Computed values

lithium trisilicate in No. 36, (100) face / DFT-r2SCAN / valence band maximum below the vacuum level: 6.6 eV
Ca2LaGeN in No. 127, temperature: 300, bands: hse06 / Boltzmann transport at a constant relaxation time (r²SCAN's bands fitted to HSE06's, with spin-orbit coupling) / Seebeck coefficient S at 300 K and zero doping: -8 uV/K
AgAl3As2Se2 in No. 115 / DFT-HSE06 / phonon thermal conductivity along a at 300 K from the BTE with HSE06 force constants: 4.13 W m⁻¹ K⁻¹ / κ_lat along the b axis at 300 K from the phonon Boltzmann equation in HSE06: 4.13 W m⁻¹ K⁻¹ / BTE-predicted c-direction phonon thermal conductivity κph at 300 K in HSE06: 1.29 W m⁻¹ K⁻¹ / HSE06 BTE mean free path Λ50 at 50% thermal conductivity accumulation at 300 K: 16.5 nm / average isotopically pure lattice thermal conductivity at 300 K (BTE, HSE06): 3.20 W m⁻¹ K⁻¹ / Γ_4ph/Γ_total of heat-carrying modes (300 K, BTE, HSE06): 22.2 %
KTaSi2O7 in No. 100, gap: own, wavelength: 589, thickness: 500 / r²SCAN with independent particles and r²SCAN's gap, at long wavelengths / long-wavelength refractive index (IPA): 1.75 / zero-frequency birefringence at the independent-particle level: 0.077